DFT-PBE gives BaMgS2 (R-3m) a min. optical phonon freq. at Γ (imag. as negative) of 102.3 cm-1, a relative permittivity ε$_{r}$ (electronic contribution, averaged over directions) of 5.589, a directionally averaged long-wavelength refractive index of 2.364 and a linear birefringence (e-ray index minus o-ray index) of 0.057.
MACE-MPA-0 (machine-learned potential) gives ordered W$_{0.25}$Mo$_{0.75}$Ru (P$\bar{6}$m2) a min. optical phonon freq. at Γ (imag. as negative) of 42.71 cm-1.
DFT-PBE gives CSi$_{3}$ (P3m1) (+1% strain along [0001], no Poisson relaxation) a min. optical phonon freq. at Γ (imag. as negative) of 140.1 cm-1.
DFT-PBEsol gives ScAlB$_{2}$N$_{4}$ (R3m) (fixed GaAlB$_{2}$N$_{4}$ cell) a min. optical phonon freq. at Γ (imag. as negative) of -88.26 cm-1, a relative permittivity ε$_{r}$ (electronic contribution, averaged over directions) of 6.326, a directionally averaged long-wavelength refractive index of 2.515 and a linear birefringence (e-ray index minus o-ray index) of -0.125.
PET-OMat-S (machine-learned potential) gives Mg$_{2}$PdZn (P4/mmm) (-3% strain along [110], no Poisson relaxation) a min. optical phonon freq. at Γ (imag. as negative) of 106.3 cm-1.
DFT-PBE predicts that Ga$_{2}$AlPAs$_{2}$ (P3m1) (biaxial ε$_{∥}$ = +0.5%, (0001) plane) has a min. optical phonon freq. at Γ (imag. as negative) of 60.31 cm-1.
DFT (LDA) gives 2H-PbI2 (P-3m1) a min. optical phonon freq. at Γ (imag. as negative) of 65.86 cm-1.
DFT-PBE gives Mn$_{2}$HgGe (Pmmm) a min. optical phonon freq. at Γ (imag. as negative) of 61.29 cm-1.